Computed values

cubic AgV4S8 (F-43m)
functional: r²SCAN
Vzz(Ag): 0.00 ×10²¹ V/m²
Vzz(V): -0.40 ×10²¹ V/m²
(Vxx − Vyy)/Vzz at the V site: 0.00
V quadrupolar coupling magnitude: 0.504 MHz
max. NQR freq. (V): 0.108 MHz

rhombohedral SrCu2In (R-3m)
functional: r²SCAN
interband imaginary permittivity ε″ at 3 eV: 4.0
interband imaginary permittivity ε″ at 5 eV: 4.0